Computed values

formula, symmetry, system, functional, result
AgOsO3, Fd-3m, "wavelength: 555, thickness: 200", GGA-PBEsol, minimum plasma frequency over polarization directions 2.87 eV; median-to-maximum ratio of the plasma frequencies along the three principal axes 1; transparency bandwidth above the lowest plasmon energy 0.00 eV; optical reflectivity at a wavelength of 555 nm 41 %; Q_LSP (−ε′/ε″) at 555 nm 0.11; L* 65
ZrPt, Cmcm, "wavelength: 633, thickness: 10", GGA-PBEsol, minimum plasma frequency over polarization directions 3.48 eV; median-to-maximum ratio of the plasma frequencies along the three principal axes 0.77; optical reflectivity at a wavelength of 633 nm 52 %; Q_LSP (−ε′/ε″) at 633 nm 0.00; L* 76; color coordinate a* 1
NiHgIn4, Cmmm, "wavelength: 633, thickness: 10", GGA-PBEsol, minimum plasma frequency over polarization directions 3.21 eV; optical reflectivity at a wavelength of 633 nm 72 %; Q_LSP (−ε′/ε″) at 633 nm 0.61; L* 87; color coordinate a* 1; b* 0.00
Ta2Cd6SnC, R-3m, "wavelength: 532, thickness: 10", GGA-PBEsol, minimum plasma frequency over polarization directions 4.96 eV; median-to-maximum ratio of the plasma frequencies along the three principal axes 1; optical reflectivity at a wavelength of 532 nm 81 %; Q_LSP (−ε′/ε″) at 532 nm 1.58; L* 92; color coordinate a* -3
KThSe4, Pmmm, "wavelength: 420, thickness: 10", r²SCAN+rVV10, minimum plasma frequency over polarization directions 0.22 eV; transparency bandwidth above the lowest plasmon energy 0.00 eV; optical reflectivity at a wavelength of 420 nm 37 %; Q_LSP (−ε′/ε″) at 420 nm 0.00; L* 70; color coordinate a* -1
Ca2Al5Si, P4/mmm, "wavelength: 532, thickness: 10", GGA-PBEsol, minimum plasma frequency over polarization directions 6.21 eV; optical reflectivity at a wavelength of 532 nm 78 %; Q_LSP (−ε′/ε″) at 532 nm 1.14; L* 90; color coordinate a* -2; b* 2
CsRh2Ge2, I4/mmm, "wavelength: 633, thickness: 10", r²SCAN+rVV10, minimum plasma frequency over polarization directions 2.11 eV; optical reflectivity at a wavelength of 633 nm 39 %; Q_LSP (−ε′/ε″) at 633 nm 0.00; L* 71; color coordinate a* -3; b* -1
lutetium monotelluride (LuTe), P-6m2, -, r²SCAN+rVV10, "minimum plasma frequency over polarization directions 2.82 eV; total solar absorptance of a smooth, flat surface 65 %; Q_LSP (−ε′/ε″) at 532 nm 0.00; optical reflectivity at a wavelength of 532 nm 35 %; T_vis (daylight, 10 nm thick film) 42 %"
Ca2Mg14Ag3, R-3m, "wavelength: 350, thickness: 10", GGA-PBEsol, minimum plasma frequency over polarization directions 4.29 eV; median-to-maximum ratio of the plasma frequencies along the three principal axes 0.93; optical reflectivity at a wavelength of 350 nm 76 %; Q_LSP (−ε′/ε″) at 350 nm 2.18; L* 91; color coordinate a* -1
NaCu4S4, P-3m1, "wavelength: 633, thickness: 10", r²SCAN+rVV10, minimum plasma frequency over polarization directions 0.27 eV; transparency bandwidth above the lowest plasmon energy 0.63 eV; optical reflectivity at a wavelength of 633 nm 14 %; Q_LSP (−ε′/ε″) at 633 nm 0.00; L* 51; color coordinate a* -4
Sc2Zr3S7, C2/m, -, r²SCAN, "minimum plasma frequency over polarization directions 3.27 eV; total solar absorptance of a smooth, flat surface 54 %; T_vis (daylight, 200 nm thick film) 2 %"
thorium monoselenide (ThSe), Fm-3m, -, r²SCAN+rVV10, "minimum plasma frequency over polarization directions 5.47 eV; total solar absorptance of a smooth, flat surface 31 %; Q_LSP (−ε′/ε″) at 633 nm 1.36; optical reflectivity at a wavelength of 633 nm 65 %; T_vis (daylight, 200 nm thick film) 0.0 %; reflectivity difference ΔR between polarisations at λ = 633 nm 0 points"
Lu2Rh3Pt, R-3m, "wavelength: 633, thickness: 10", GGA-PBEsol, minimum plasma frequency over polarization directions 3.78 eV; optical reflectivity at a wavelength of 633 nm 62 %; Q_LSP (−ε′/ε″) at 633 nm 0.15; L* 83; color coordinate a* 0.00; b* 2
MgCuGe, P4/nmm, -, r²SCAN, "minimum plasma frequency over polarization directions 4.82 eV; total solar absorptance of a smooth, flat surface 40 %; Q_LSP (−ε′/ε″) at 250 nm 0.80; optical reflectivity at a wavelength of 250 nm 59 %; T_vis (daylight, 10 nm thick film) 55 %"
Mg2PtCu, Fm-3m, "wavelength: 532, thickness: 10", GGA-PBEsol, minimum plasma frequency over polarization directions 7.61 eV; optical reflectivity at a wavelength of 532 nm 71 %; Q_LSP (−ε′/ε″) at 532 nm 1.05; L* 86; color coordinate a* -4; b* 0.00
BiO, R-3m, "wavelength: 633, thickness: 10", r²SCAN, minimum plasma frequency over polarization directions 0.75 eV; optical reflectivity at a wavelength of 633 nm 36 %; Q_LSP (−ε′/ε″) at 633 nm 0.00; L* 69; color coordinate a* -6; b* 11
Li2BaBi2, P4/nmm, "wavelength: 633, thickness: 10", r²SCAN, minimum plasma frequency over polarization directions 0.82 eV; transparency bandwidth above the lowest plasmon energy 0.00 eV; optical reflectivity at a wavelength of 633 nm 27 %; Q_LSP (−ε′/ε″) at 633 nm 0.00; L* 54; color coordinate a* 8
ZrCl2F, Cmcm, -, r²SCAN+D4, "minimum plasma frequency over polarization directions 0.03 eV; Q_LSP (−ε′/ε″) at 633 nm 0.00; optical reflectivity at a wavelength of 633 nm 35 %; total solar absorptance of a smooth, flat surface 70 %"
ScOsIr6, Fm-3m, "wavelength: 633, thickness: 10", GGA-PBEsol, minimum plasma frequency over polarization directions 6.60 eV; median-to-maximum ratio of the plasma frequencies along the three principal axes 1; optical reflectivity at a wavelength of 633 nm 67 %; Q_LSP (−ε′/ε″) at 633 nm 0.32; L* 86; color coordinate a* -1
PdCu3Zn4, Im-3m, -, r²SCAN, "minimum plasma frequency over polarization directions 8.58 eV; total solar absorptance of a smooth, flat surface 17 %; Q_LSP (−ε′/ε″) at 633 nm 5.25; optical reflectivity at a wavelength of 633 nm 92 %; T_vis (daylight, 10 nm thick film) 60 %"
Sr5Au4, P2_1/c, -, r²SCAN, "minimum plasma frequency over polarization directions 2.29 eV; total solar absorptance of a smooth, flat surface 37 %; Q_LSP (−ε′/ε″) at 633 nm 1.06; optical reflectivity at a wavelength of 633 nm 69 %; T_vis (daylight, 10 nm thick film) 51 %; reflectivity difference ΔR between polarisations at λ = 633 nm 5 points"
Ga2NbS2, R3m, "wavelength: 633, thickness: 10", r²SCAN, minimum plasma frequency over polarization directions 2.24 eV; optical reflectivity at a wavelength of 633 nm 55 %; Q_LSP (−ε′/ε″) at 633 nm 0.00; L* 80; color coordinate a* 0.00; b* 7
Pd7Te4, P-43m, -, r²SCAN, minimum plasma frequency over polarization directions 4.87 eV
ScMoC2, Pmmn, "wavelength: 633, thickness: 10", r²SCAN, minimum plasma frequency over polarization directions 1.52 eV; median-to-maximum ratio of the plasma frequencies along the three principal axes 0.91; optical reflectivity at a wavelength of 633 nm 43 %; Q_LSP (−ε′/ε″) at 633 nm 0.00; L* 71; color coordinate a* 1